First-principles data

| compound | functional | interface energy [J/m²] |
|---|---|---|
| Si(110) covered by ErSi, with interfacial In | r2SCAN | 1.01 |
| CoGa3 on c-BN(110) | r2SCAN | 3.57 |
| α-Ga2O3(0001) covered by HfNi2Si2 | r2SCAN | -2.03 |
| Zr2Pd on ZnTe(001) | r2SCAN | 0.23 |
| ZnS(110) covered by W | r2SCAN | 1.85 |
| Ni3B on GaAs(110) | r2SCAN | 1.00 |
| AlGaSb2(001) covered by Cd | r2SCAN | 0.44 |
| InAs(100) covered by TiGe2 | r2SCAN | 0.89 |